First-principles data

chd adsorbed on Ru(0001) precovered with 5.9 Cl per nm², 1.02 nm² cell, chd: 1,3-cyclohexadiene by r2SCAN+rVV10//rev-vdW-DF2 (remark: the same calculation in rev-vdW-DF2 missed its lab check on clean surfaces) -> adsorption energy (negative if bound) -1.45 eV, change in adsorption energy from the clean surface (positive if weaker) 1.44 eV